When BrCuGa2S3 in P1 is calculated with GGA-PBEsol (remark: doubtful: it relaxed to a cell whose proportions differ from the given one's by over 8%), the harmonic mean of the directional hole effective masses is 0.909 m_0. When I3K2Na in Immm is calculated with GGA-PBEsol, the harmonic mean of the directional hole effective masses is 0.927 m_0, the Voigt–Reuss–Hill shear modulus is 6.89 GPa, the E_Hill is 17.69 GPa, the ν (Hill average) is 0.284 and the longitudinal acoustic velocity (polycrystalline average) is 2.597 km s⁻¹. When SnO2 (tin dioxide) in P-3m1 is calculated with r²SCAN (remark: doubtful), the harmonic mean of the directional hole effective masses is 2.743 m_0. We ran GGA-PBEsol on Li2AlGaTe2Se2 in P1 and found that its harmonic mean of the directional hole effective masses is 0.444 m_0 and its Li2AlGaTe4–Li2AlGaSe4 mixing energy (Pc endmembers as reference) is 9.765 meV per atom. We ran GGA-PBEsol on ScMoO4F in C2/m (remark: doubtful) and found that its harmonic mean of the directional hole effective masses is 4.053 m_0. We ran r²SCAN+rVV10 on SSe3Sn2 in Pmn21 and found that its harmonic mean of the directional hole effective masses is 0.490 m_0. When Ag4In2SbAsSe8 in Cm is calculated with r²SCAN, the harmonic mean of the directional hole effective masses is 1.618 m_0 and the Ag2InSbSe4–Ag2InAsSe4 mixing energy (Aem2 endmembers as reference) is 1.132 meV per atom. We ran GGA-PBEsol on As6Ge3Mg4P2Si in P1 and found that its harmonic mean of the directional hole effective masses is 0.201 m_0 and its Mg2Si2PAs3–Mg2Ge2PAs3 mixing energy (C2 endmembers as reference) is 0.326 meV per atom. When BiCuP2Se6 in R-3 is calculated with vdW-DF-cx, the harmonic mean of the directional hole effective masses is 1.001 m_0. We ran GGA-PBEsol on Cd4HgS3Se2 in Imm2 and found that its harmonic mean of the directional hole effective masses is 0.136 m_0. When AsCa3P2S3Y3 in Cm is calculated with TASK, the harmonic mean of the directional hole effective masses is 0.517 m_0. We ran BEEF-vdW on CrTe4V4 in I4/m (remark: doubtful: the gap is so narrow that the bands may be inverted) and found that its harmonic mean of the directional hole effective masses is 0.567 m_0. We ran r²SCAN+rVV10 on a 2D sheet of In2S3Si in P-1 (2 layers) and found that its harmonic mean of the directional hole effective masses is 1.117 m_0. When Al3Ga2PSb4 in Cm is calculated with GGA-PBEsol, the harmonic mean of the directional hole effective masses is 0.126 m_0 and the Ga2Al3Sb5–Ga2Al3P5 mixing energy (Cm endmembers as reference) is 33.34 meV per atom. We ran GGA-PBEsol on HgMgTe2 in Pmn21 and found that its harmonic mean of the directional hole effective masses is 0.401 m_0, its Voigt–Reuss–Hill shear modulus is 12.64 GPa, its E_Hill is 34.21 GPa, its ν (Hill average) is 0.353, its longitudinal acoustic velocity (polycrystalline average) is 3.079 km s⁻¹ and its isotropic aggregate VS is 1.468 km s⁻¹. When BrSbSr2 in I41/amd is calculated with GLLB-SC, the harmonic mean of the directional hole effective masses is 0.593 m_0. When AcNaPb2S4 in I4/mmm is calculated with r²SCAN, the harmonic mean of the directional hole effective masses is 0.170 m_0. When BrFOSn2 in Cmme is calculated with r²SCAN+D3(BJ)-ATM, the harmonic mean of the directional hole effective masses is 1.427 m_0. We ran DFT-LDA on S4TeZr in C2/m and found that its harmonic mean of the directional hole effective masses is 0.281 m_0. When a 2D sheet of S5SeSn3 in P31m (1 layer) is calculated with DFT-LDA, the harmonic mean of the directional hole effective masses is 0.419 m_0. We ran GGA-PBEsol on O3SSn2 in R-3m and found that its harmonic mean of the directional hole effective masses is 1.642 m_0, its Voigt–Reuss–Hill shear modulus is 45.79 GPa, its E_Hill is 114.8 GPa, its max. Γ phonon freq. (computed cell) is 538.5 cm⁻¹, its SnS2–SnO2 mixing energy (Fd-3m endmembers as reference) is -8.134 meV per atom and its ν (Hill average) is 0.254. When Ba2HfS2Se2 in I4/mmm is calculated with HSE (remark: doubtful), the harmonic mean of the directional hole effective masses is 0.607 m_0. When a sheet of Ga2TeSe in Pnma (2 layers) is calculated with PBEsol+D3, the harmonic mean of the directional hole effective masses is 1.570 m_0. We ran r²SCAN on Ba4SeTe3 in Cmmm and found that its harmonic mean of the directional hole effective masses is 0.457 m_0, its Voigt–Reuss–Hill shear modulus is 18.98 GPa, its E_Hill is 47.63 GPa, its ν (Hill average) is 0.255, its longitudinal acoustic velocity (polycrystalline average) is 3.405 km s⁻¹ and its isotropic aggregate VS is 1.953 km s⁻¹.